Calculated properties

[r2SCAN] sinoite (Si2N2O), F-B pair (FO–BSi), lowest-energy configuration for each charge state (remark: not checked against measurements): relaxation volume in charge state 0 = -2.7 Å3, dE_f/dε for biaxial strain in the (001) plane, tension positive, q = 0 = -30 meV/%, formation energy change per unit tensile strain under [100] uniaxial stress, defect charge 0 = -58 meV/%
[r2SCAN] zircon-type ZrSiO4, interstitial N (N_{i}), minimum-energy geometry along the jump path (remark: a rival form or path lies close; not checked against measurements): relaxation volume for q = -3, EF at the VBM = 6.2 Å3, trace of the relaxation volume tensor for q = -3, EF at the CBM = -7.0 Å3
[PBEsol] calcium fluoride CaF2 (space group Fm-3m), interstitial N (N_{i}), minimum-energy geometry along the jump path (remark: a rival form or path lies close; not checked against measurements): relaxation volume for q = -1, EF at the VBM = 12.8 Å3, trace of the relaxation volume tensor for q = -1, EF at the CBM = 2.0 Å3
[r2SCAN] wurtzite BeO (space group P63mc), beryllium divacancy (VBe–VBe), lowest-energy configuration for each charge state (remark: not checked against measurements): relaxation volume for q = -2, EF at the VBM = 5.8 Å3, trace of the relaxation volume tensor for q = -2, EF at the CBM = -10.0 Å3, linear strain dependence of the formation energy under in-plane biaxial tension on (001), defect charge -2, Fermi level pinned at the valence band edge = -239 meV/%, strain sensitivity of the defect formation energy under [100] uniaxial tensile stress, signed minimum over orientations (q = -2, Fermi level at VBM) = -91 meV/%, maximum strain derivative of the defect formation energy over orientations, uniaxial tension along [100], charge state -2, Fermi level at the VBM = -89 meV/%